DFT results

| Formula | Symmetry | Case | Theory | Remark | Result |
|---|---|---|---|---|---|
| amorphous Ga-Zn oxide (Ga:Zn = 1:5) | - | O atom (bonded to 1 Ga and 3 Zn at 1.82 to 2.08 Å), defect-free, quenched sample 2 | r2SCAN meta-GGA | such values missed their lab check; a learned potential made the glass | C_Q(¹⁷O) -2.67 MHz; ηQ 0.84 |
| reaction Ir(CH2CHCHCH2)(Cp)* + O* → Ir(CH2CHCHCH2)* + cyclo[CH(O)CHCHCHCH]* on Ir(111) | - | - | harmonic transition-state theory on optB88-vdW//rev-vdW-DF2 | the same calculation in rev-vdW-DF2 missed its lab check on barriers; the path may rise further; only an estimate, as no saddle converged | log10 of the forward rate constant in s⁻¹ at 200 °C, per site at unit coverages 2.5; log10 of the forward rate constant in s⁻¹ at 300 °C, per site at unit coverages 4.3; log10 of the forward rate constant in s⁻¹ at 400 °C, per site at unit coverages 5.6; 300 °C reverse rate constant per site at unit coverages, log10(k/s⁻¹) -16.6 |
| elementary step C2H2* + * → CHC* + H* on Ru(0001) | - | - | RPBE//rev-vdW-DF2 | - | forward activation barrier from the adsorbed reactant 0.74 eV; transition-state energy referenced to the vapour-phase reactant -1.69 eV |
| diamond cubic Si | Fd-3m | Ga on Si's site next to a vacancy of Si, net spin 0 μB at charge +1 and 1 μB at charge 0 | r2SCAN meta-GGA | such energies were too low in their lab check | vertical PL energy, conduction band electron captured by the defect at q = +1 0.58 eV; E_abs for hole photoemission to the valence band from q = +1 (vertical) 0.20 eV |
| polar o-phase (Pca21) Hf0.5Zr0.5O2 (101) film with 8 layers of metal ions and vacuum on both sides | - | [001] polar axis, Hf and Zr on alternating atomic planes, H2O adsorbed on both surfaces at 5 per 37 Å² each | r2SCAN+rVV10 | not checked against measurements | polar displacement at the film center normalized to the bulk value (along the bulk polar direction) 58 %; modulus of the in-plane polar displacement uIP (cations relative to anions, slab centre) 0.171 angstrom; polar displacement Δz (cation minus anion) in the central layers of the slab, toward the positive surface 0.063 angstrom |
| gas-phase dissociative ionization e⁻ + HNsBu2 → CH3CH2CH(CH3)NHC(CH3)CH2CH3 + H⁺ + 2 e⁻ | - | parent molecule: di-sec-butylamine | r2SCAN-D4//ωB97X-D3(BJ) | - | thermochemical reaction threshold ΔE(0 K) 17.17 eV |
| adsorbate-free Au(111) | - | recoil ejection of Au from the surface, outermost Au atom (9 Au–Au bonds to the surface) given a recoil energy of 4.587 eV along the outward normal, 0.87 nm² cell, 0 K, single trajectory | r2SCAN molecular dynamics | - | instantaneous Ek of Au in the surface-normal direction at 24.65 fs 4.36 eV; instantaneous Ek of Au in the surface-normal direction at 51.46 fs 3.79 eV; instantaneous Ek of Au in the surface-normal direction at 75.64 fs 3.14 eV; instantaneous Ek of Au in the surface-normal direction at 108.41 fs 2.28 eV; instantaneous Ek of Au in the surface-normal direction at 144.41 fs 1.53 eV; instantaneous Ek of Au in the surface-normal direction at 192.41 fs 0.90 eV |
| a-SiO2 with 4.1 OH/nm² | - | etch step (*O)SiF3 + HF(g) + H2O(g) → *OH + H2O(g) + SiF4(g) (HF breaking the last Si-O back bond, with H2O as the proton's relay; once the site has reacted with 1 HF), bonded neighbors of one Si in the initial state: F (1.56 Å), F (1.57 Å), F (1.57 Å), O (1.59 Å), lateral cell area 1.45 nm² | RPBE//r2SCAN+rVV10 | r2SCAN+rVV10 missed its lab check on barriers; a barrierless path may exist; one patch of a glass that a learned potential made; one site of one small amorphous model; the surface is metastable, as it has a lower form | intrinsic barrier from the adsorbed state 0.88 eV; energy of the transition state relative to the isolated reactants 0.11 eV; reverse activation energy from an intermediate 0.31 eV; effective barrier including desorption, defined as the largest rise from any state to a later state 0.88 eV |
| BuPO3H2 adsorbed on W(110), with half a layer of O in threefold hollows (2×1) | - | adsorbed as the whole molecule, 0.59 per square nanometre | r2SCAN+rVV10 | - | Q_Bader(adsorbate), net 0.08 e; Δφ upon adsorption -0.82 eV |
| monoclinic As2Te3 | - | Ga dopant on an As site, 4i Wyckoff site, 6 Te neighbours, mean distance 2.88 Å | r2SCAN+rVV10 with HSE06 band edges | a further charge may be stable; this method missed its lab check | only stable charge state q 0.00 e |
| substitutional nitrogen impurity (N_O) in an amorphous oxide of In and Zn in the atomic ratio 1:2 | - | O site, originally CN = 3 with r(O–Zn) = 1.86, 1.90, 1.90 Å | HSE06 hybrid DFT | a learned potential made the glass; not checked against measurements, and a related check on crystals missed; a single hole may be bound too weakly; one site in one model | correlation energy U 0.16 eV |
| conversion of HF and GeH(GeH3)(SiH3)2 to GeHF(SiH3)2 and GeH4 in an aqueous medium | - | un-ionized molecules at 1 M in pure water, without explicit solvation | LC-ωPBE-D3(BJ)/SMD//B3LYP-D4 | checked against only a few measurements; the continuum hydrates HF too weakly | G(products) − G(reactants) at 25 °C -5.0 kJ/mol |
| Cu | Fm-3m, No. 225 | substitutional Ti-Ti pair on Cu sites, 108-atom host supercell | PBEsol on rescaled r2SCAN geometries | not checked against measurements; the interaction reaches far, so further shells and periodic images may matter; only an order of magnitude, with no vibrational entropy | equilibrium log₁₀[c_pair/(c1 c2)] in dilute solution at 100 °C (c1 and c2 for unpaired atoms, all concentrations per host atom) 2.5; equilibrium log₁₀[c_pair/(c1 c2)] in dilute solution at 400 °C (c1 and c2 for unpaired atoms, all concentrations per host atom) 1.9 |
| H interstitial near the amorphous ZrO2/amorphous Al2O3 interface | - | distance to interface 1 = 2.8 Å, in a-ZrO2, CN(O) = 1 at q = +1, CN(Zr) = 2 at q = -1, EF - E_VBM(a-ZrO2) = 0, μ referenced to H2 molecules | HISS | one site in one model; its depth differs with its charge; not checked against measurements | defect formation energy E_f for q = +1 -4.13 eV |
| cubic diamond (C) | - | Al_i migration, path: the lowest for long-range travel, charge +3 | DFT (PBEsol) | - | diffusion energy barrier 1.80 eV |
| gaseous CrOCl | - | name: chlorooxochromium | CCSD(T)//ωB97X-D3(BJ) | not checked against measurements; spin-contaminated | anion vertical electron detachment energy (VEDE) 2.13 eV |
| TiN (100), bare | - | reaction [C4H9S]* + MoOF4 → F* + [C4H9S]MoOF3* at a full inhibitor layer of butanethiol (bound by BuSH → C4H9S* + ½ H2; 5.6 per nm²), 1.78 nm² periodic slab model | optB88-vdW//r2SCAN+rVV10 | not checked against measurements; other bonds change too; the reference layer relaxed to a lower form | ΔE_rxn (separated reactants → separated products) 0.84 eV |
| amorphous InGaZnO4 of low density (4.75 g/cm³) | - | O atom (bonded to 1 In, 1 Ga and 1 Zn; 3.40 Å from the defect) at an O vacancy (charge +2; the missing O was bonded to 1 In and 2 Ga; nearest metals In at 2.5 Å, Ga at 2.6 Å, Ga at 2.8 Å, Zn at 3.3 Å and Zn at 3.3 Å) | r2SCAN meta-GGA | such values missed their lab check; a learned potential made the glass | C_Q(¹⁷O) 6.20 MHz; ηQ 0.42 |
| LaF3(0001) | - | reaction La(CH3COO)2* + F* + CH3COOH(g) → La(CH3COO)3* + HF(g) at a top La atom (originally bonded to 9 F), 1.33 nm² cell | RPBE//r2SCAN+rVV10 | not checked against measurements | reaction energy of the ligand's uptake 0.21 eV |
| an O vacancy with added 2 F near the interface of amorphous Al2O3 on amorphous InGaZnO4 | - | 0.2 Å into the amorphous InGaZnO4 from interface 1 | TASK | one site in one model; a metastable level in HSE06; the same calculation in HSE06 missed its lab check | (+2/+1) charge transition level above the VBM of amorphous InGaZnO4 0.35 eV |
| bcc Mo | - | substitutional Ge impurity | DFT (PBEsol) | this method missed its lab check | triply degenerate eigenvalue of the elastic dipole tensor (> 0 for dilatation of the crystal) -2.7 eV |
| β-Si3N4(0001) slab capped with 6.0 OH/nm² and 6.0 NH/nm² | - | etch step (*N)2SiF2 + HF(g) + HF(g) → (*N)SiF3 + *NH + HF(g) (HF breaking the Si-N back bond, with a second HF as the proton's relay; once the site has reacted with 1 HF; the site also has a dative bond to *NH2), lateral cell size: 1.50 nm² | HSE06-D3(BJ)//r2SCAN+rVV10 | one edge is a state of the slab's back; the surface is metastable, as it has a lower form | calculated energy gap Eg of the thin slab with its surface states prior to the reaction 5.01 eV; position of the slab's highest filled level prior to reaction, with the vacuum level set to zero -7.04 eV; energy of the lowest unoccupied state of the initial slab, referenced to vacuum -2.03 eV |
| the reaction CH3CH(CH2)CH3* → CH3C(CH2)CH3* + H* on Al/Co-terminated CoAl(110) | - | - | r2SCAN+rVV10//rev-vdW-DF2 | not checked against measurements; the slab's lower magnetic state isn't used | energy of reaction with all species adsorbed separately -0.73 eV |
| clean Si(001)-(2×1) | - | reaction SiH3CH3(g) → SiH2CH3* + H* (dissociative adsorption; SiH2CH3 goes to the As atom and H to the Si atom) at the two atoms of one dimer (bare Si and bare As), 2.36 nm² simulation cell | transition-state theory on rev-vdW-DF2//r2SCAN+rVV10 | r2SCAN+rVV10 missed its lab check on barriers | common logarithm of the barrier-crossing frequency per free site, in s⁻¹, from the gas at 1 Torr and 400 °C 0.1; common logarithm of the barrier-crossing frequency per free site, in s⁻¹, from the gas at 1 Torr and 600 °C 0.5; common logarithm of the barrier-crossing frequency per free site, in s⁻¹, from the gas at 1 Torr and 800 °C 0.8; common logarithm of the barrier-crossing frequency per free site, in s⁻¹, from the gas at 1 Torr and 1000 °C 1.1; common logarithm of the rate constant in s⁻¹ for the adsorbed reactant to cross the barrier at 400 °C 7.5; common logarithm of the rate constant in s⁻¹ for the adsorbed reactant to cross the barrier at 600 °C 8.5 |
| Al(C2H5)I* → AlI* + C2H5* on the Al-terminated γ-TiAl (110) surface | - | - | r2SCAN+rVV10//rev-vdW-DF2 | this method puts whole depositions too far uphill; the slab's lower magnetic state isn't used | energy of reaction with all species adsorbed separately 0.37 eV |
| amorphous Ta2O5 with 4.7 OH per nm² | - | tricarbonyl(trimethylenemethane)ruthenium adsorbed on a full inhibitor layer of butanethiol (bound by BuSH + OH* → C4H9S* + H2O; 3.1 per nm²), less one molecule per cell,, 1.27 nm² cell | r2SCAN+rVV10 | one patch of a glass that a learned potential made; the slab has a lower form | nearest-neighbour distance from the molecule's O to surface H 2.13 angstrom; elevation of the precursor's Ru above the highest non-hydrogen atom of the undisturbed layer -2.0 angstrom; net charge of the adsorbed molecule by Bader charge analysis -0.01 e |
| HfO2 | Pca21 | C on O's site, charge -1, spin 1/2, on the O site with 4 Hf at a mean 2.18 Å, about C1 symmetry, nucleus: O with 3 Hf at 2.09 to 2.12 Å, 4.26 Å from the atom with the most spin | r2SCAN on HSE06 geometries | the electron may be partly the host's own; in a test radical the isotropic part was over 25% off the all-electron value | a_iso(¹⁷O) -10.6 MHz; anisotropic ¹⁷O hyperfine coupling constant b (A∥ = a + 2b) -3.03 MHz |
| gas-phase dissociative electron attachment e⁻ + SeMe(SMe) → SeMe + SMe⁻ | - | - | B2GP-PLYP-D3(BJ)//ωB97X-D3(BJ) | not checked against measurements | thermochemical reaction threshold ΔE(0 K) 0.61 eV |
| gaseous CoBr3⁻ | - | quartet, anion of: cobalt tribromide | ωB97X-D3(BJ) | - | zero-point energy 0.061 eV |
| amorphous InGaZnO_x (In/Ga/Zn molar ratio 3/2/1) | - | O atom (bonded to 3 In and 1 Ga; 3.02 Å from the defect) at interstitial H (charge +1; as a hydroxyl; nearest metals Ga at 2.4 Å, In at 2.6 Å, In at 2.9 Å, In at 2.9 Å and In at 3.1 Å) | HSE06 on r2SCAN geometries | such values missed their lab check; a learned potential made the glass; includes a lasting rearrangement of the glass | C_Q(¹⁷O) -2.92 MHz |
| polar Pca2₁ orthorhombic Hf0.25Zr0.75O2 | - | at zero stress, one Zr24Hf8O64 SQS realization, spatially uniform switching, roles of polar and spacer layers exchanged | r2SCAN+rVV10 | another path to the same state is lower | V/N_cation at the transition state 36.08 Å^3; calculated energy band gap (at the transition state) 5.15 eV |
| gaseous SiHClBr | - | name: bromochlorosilyl radical | ωB97X-D3(BJ) | - | Si–H separation 1.485 angstrom; Si–Cl separation 2.045 angstrom; Si–Br separation 2.205 angstrom; Br–Si–Cl angle 110 degrees; Br–Si–H angle 108 degrees; Cl–Si–H angle 108 degrees |